Calculated properties

We ran r²SCAN+rVV10 on a Hf atom (in Cl2Hf; bonded to 2 Cl, and to 2 O of the surface) of the adsorbed product of the step O-H* + O-HfCl3* → (O)2HfCl2* + HCl (earlier: HfCl4 binds at O-H and loses Cl as HCl) on amorphous SiO2 bearing 4.1 OH groups per square nanometer (coverage 0.69 × 10¹⁴ cm⁻²) (remark: one small patch, and a learned potential made the glass; the surface is metastable, as it has a lower form; the product may have lower forms) and found that its shortest Hf–Cl bond is 2.32 angstrom, its largest bond length d(Hf–Cl) is 2.34 angstrom, its shortest Hf–O_surf bond distance is 1.90 angstrom, its largest Hf(adsorbate)–O(surface) bond distance is 1.92 angstrom and its perpendicular height above the outermost heavy atom of the adsorbate-free substrate is 0.3 angstrom.